DFT results

Formula	Space group	System	Method	Remark	Ionization energy [eV]
LaBrI2	-	Se atom occupying a Br lattice site (Se_Br) in a sheet, sublattice concentration 1/8	DFT (PBEsol)	-	6.04
HfSnPtS6	#149	atomically thin sheet, 1L nanosheet	optB88-vdW	-	6.60
(100)-oriented GaAlSb2 surface	#31	film thickness 8.7 Å	DFT (PBEsol)	-	4.93
Ca5S4Se	C2/m	(010) surface, 8.0 Å film	TASK	-	4.57
AuInTe2	-	atomically thin sheet	vdW-DF-C09	-	5.71
InGa3Se3S	#6	atomically thin sheet, 1L nanosheet	HSE06+D3	doubtful	6.42
(110)-oriented magnesium germanium nitride surface	#122	film thickness 10.0 Å	rMS-RPBEl	-	5.17
(010)-oriented Cd4ZnTe5 surface	#8	film thickness 9.0 Å	rev-vdW-DF2	-	5.32
TiRhAs	-	slab cut parallel to the (110) plane, ~8 Å thick, indexed on the ordered crystal's axes, outermost As replaced by P	WC	-	3.69
(110)-oriented SrAuBi surface	#216	film thickness 5.0 Å	DFT-LDA	-	2.74
CuAlSTe	Cc	(010) surface, 15.9 Å film	hybrid DFT (HSE06)	-	5.89
BSe	-	sheet	TM	-	5.75